Compound & Space group & System & Method & Remark & E$_{form}$ [eV] \\
\hline
InBiBr$_6$ & - & neutral bismuth-on-indium antisite (Bi$_\text{In}$) in a sheet, in-plane strain ε$_{xx}$ = ε$_{yy}$ = +2.4%, 32 atoms per cell, elemental reference states & MACE-MPA-0 (machine-learned potential) & - & 0.17 \\
beta-GaCuO$_2$ & - & neutral missing gallium atom (V$_\text{Ga}$), 32-atom cell, chemical potentials of the pure elements & r²SCAN & doubtful: it includes the strain energy of another functional's geometry & 2.83 \\
monoclinic ZrHf$_4$C$_5$ & C2/m & neutral missing hafnium atom (V$_\text{Hf}$) (site 2 of 2), 30-atom cell, chemical potentials of the pure elements & r2SCAN+rVV10 & doubtful: it includes the strain energy of another functional's geometry & 9.98 \\
ZnAl & R-3m & neutral Al-on-Zn antisite, 50-atom cell, Zn-rich & GGA-PBE & - & -0.01 \\
orthorhombic Al$_4$ZnPd & I222 & neutral palladium-on-zinc antisite (Pd$_\text{Zn}$), -1.2% biaxial (100) strain, 24-atom supercell, elemental reference states & GGA-PBE & - & -1.55 \\
orthorhombic Sn$_2$GeSiO$_8$ & Cmmm & neutral missing oxygen atom (V$_\text{O}$) (next to 1 Ge and 2 Sn), 24-atom cell, chemical potentials of the pure elements & GGA-PBE & doubtful: it includes the strain energy of another functional's geometry & 3.65 \\
rhombohedral GaBP$_2$ & R3m & neutral missing phosphorus atom (V$_\text{P}$) (next to 3 B and 1 Ga), 28-atom cell, chemical potentials of the pure elements & GGA-PBEsol & - & 3.52 \\
YGa2 & P6/mmm & neutral Ga interstitial, 24-atom cell, Y-rich & DFT-LDA & doubtful: it includes the strain energy of another functional's geometry & 1.85 \\
Mg2SeTe & Pmn21 & neutral Mg vacancy (next to 1 Se and 3 Te), 32-atom cell, from the pure elements & DFT-LDA & doubtful: it includes the strain energy of another functional's geometry & 4.10 \\
monoclinic GeSi$_2$N$_4$ & P2$_1$/m & neutral missing germanium atom (V$_\text{Ge}$), 28-atom cell, chemical potentials of the pure elements & SevenNet-l3i5 (machine-learned potential) & - & 8.67 \\
trigonal Ga$_3$InSe$_2$S$_2$ & P3m1 & neutral missing selenium atom (V$_\text{Se}$) (site 2 of 2), 32-atom cell, chemical potentials of the pure elements & r2SCAN+D3(BJ) & - & 3.30 \\
tetragonal NbTiPb$_2$O$_6$ & P4/mmm & neutral missing oxygen atom (V$_\text{O}$) (next to 2 Nb), 30-atom cell, chemical potentials of the pure elements & SevenNet-0 (machine-learned potential) & - & 4.82 \\